| Compound | Method | Remark | Result |
|---|---|---|---|
| gas-phase reaction Mo2O2F8 → 2 MoOF4 | r2SCAN+rVV10//PBE0-D3(BJ) | not checked against measurements | dissociation enthalpy at 298 K 59.6 kJ/mol |
| gas-phase reaction [HfPh4]2 → 2 HfPh4 | PBE0-D3(BJ) | not checked against measurements | dissociation enthalpy at 298 K 80.5 kJ/mol; reaction entropy at 298 K and 1 bar 269 J/(mol K) |
| the gas-phase reaction [BaF2]2 → 2 BaF2 | PBE0-D3(BJ) | not checked against measurements | dissociation enthalpy at 298 K 216.6 kJ/mol; reaction entropy at 298 K and 1 bar 171 J/(mol K) |
| gas-phase reaction [BH2I]2 → 2 BH2I | r2SCAN-D4//PBE0-D3(BJ) | not checked against measurements | dissociation enthalpy at 298 K 118.1 kJ/mol |
| gas-phase reaction [Ga(NMe2)3]2 → 2 Ga(NMe2)3 | ωB97M-V//PBE0-D3(BJ) | not checked against measurements | dissociation enthalpy at 298 K 164.9 kJ/mol; Gibbs energy of reaction at 298 K and 1 bar 100 kJ/mol; Gibbs energy of reaction at 500 K and 1 bar 56 kJ/mol; Gibbs energy of reaction at 700 K and 1 bar 15 kJ/mol |
| gas-phase reaction [GeEt2]2 → 2 GeEt2 | ωB97M(2)//PBE0-D3(BJ) | not checked against measurements | dissociation enthalpy at 298 K 158.9 kJ/mol |
| the gas-phase reaction [Ge(OtBu)2]2 → 2 Ge(OtBu)2 | r2SCAN-D4//PBE0-D3(BJ) | not checked against measurements | dissociation enthalpy at 298 K 102.3 kJ/mol |
| gas-phase reaction [BH2(OiPr)]2 → 2 BH2(OiPr) | r2SCAN-D4//PBE0-D3(BJ) | not checked against measurements | dissociation enthalpy at 298 K 51.6 kJ/mol |
| the gas-phase reaction [GaH2(SH)]2 → 2 GaH2(SH) | r2SCAN-D4//PBE0-D3(BJ) | not checked against measurements | dissociation enthalpy at 298 K 128.3 kJ/mol |
| gas-phase reaction [CaMe2]2 → 2 CaMe2 | ωB97M-V//PBE0-D3(BJ) | not checked against measurements | dissociation enthalpy at 298 K 207.4 kJ/mol; Gibbs energy of reaction at 298 K and 1 bar 155 kJ/mol; Gibbs energy of reaction at 500 K and 1 bar 119 kJ/mol; Gibbs energy of reaction at 700 K and 1 bar 84 kJ/mol |
| gas-phase reaction [InMe2F]2 → 2 InMe2F | ωB97M-V//PBE0-D3(BJ) | - | dissociation enthalpy at 298 K 193.3 kJ/mol; Gibbs energy of reaction at 298 K and 1 bar 141 kJ/mol; Gibbs energy of reaction at 500 K and 1 bar 104 kJ/mol; Gibbs energy of reaction at 700 K and 1 bar 67 kJ/mol |
| gas-phase reaction W2Cl10 → 2 WCl5 | PBE0-D3(BJ) | not checked against measurements; spin-orbit coupling is treated only roughly; a ground state's spin is unsure | dissociation enthalpy at 298 K 71.9 kJ/mol; reaction entropy at 298 K and 1 bar 199 J/(mol K) |
| gas-phase reaction Mo2O4Br4 → 2 MoO2Br2 | r2SCAN-D4//PBE0-D3(BJ) | not checked against measurements | dissociation enthalpy at 298 K 23.5 kJ/mol |
| gas-phase reaction [MoF4]2 → 2 MoF4 | CCSD(T)//PBE0-D3(BJ) | not checked against measurements; a ground state's spin is unsure | dissociation enthalpy at 298 K 108.2 kJ/mol |
| gas-phase reaction [LiEt]2 → 2 LiEt | ωB97M(2)//PBE0-D3(BJ) | - | dissociation enthalpy at 298 K 187.7 kJ/mol |
| gas-phase reaction [GeCl2]2 → 2 GeCl2 | ωB97M(2)//PBE0-D3(BJ) | not checked against measurements | dissociation enthalpy at 298 K 69.1 kJ/mol |
| gas-phase reaction [BeF2]2 → 2 BeF2 | ωB97M-V//PBE0-D3(BJ) | not checked against measurements | dissociation enthalpy at 298 K 147.6 kJ/mol; Gibbs energy of reaction at 298 K and 1 bar 106 kJ/mol; Gibbs energy of reaction at 500 K and 1 bar 76 kJ/mol; Gibbs energy of reaction at 700 K and 1 bar 47 kJ/mol |
| gas-phase reaction Hf2F8 → 2 HfF4 | r2SCAN+rVV10//PBE0-D3(BJ) | not checked against measurements | dissociation enthalpy at 298 K 102.8 kJ/mol |
| gas-phase reaction Ta2Br10 → 2 TaBr5 | PBE0-D3(BJ) | not checked against measurements | dissociation enthalpy at 298 K 60.2 kJ/mol; reaction entropy at 298 K and 1 bar 196 J/(mol K) |
| gas-phase reaction [ZnEt2]2 → 2 ZnEt2 | PBE0-D3(BJ) | not checked against measurements; the dimer is a loose pair | dissociation enthalpy at 298 K 23.9 kJ/mol; reaction entropy at 298 K and 1 bar 178 J/(mol K) |
| gas-phase reaction Ta2I10 → 2 TaI5 | rev-vdW-DF2//PBE0-D3(BJ) | not checked against measurements | dissociation enthalpy at 298 K 48.7 kJ/mol |
| the gas-phase reaction [InEtCl2]2 → 2 InEtCl2 | PBE0-D3(BJ) | - | dissociation enthalpy at 298 K 134.7 kJ/mol; reaction entropy at 298 K and 1 bar 199 J/(mol K) |
| gas-phase reaction [NiCl2]2 → 2 NiCl2 | PBE0-D3(BJ) | not checked against measurements; a ground state's spin is unsure | dissociation enthalpy at 298 K 131.2 kJ/mol; reaction entropy at 298 K and 1 bar 146 J/(mol K) |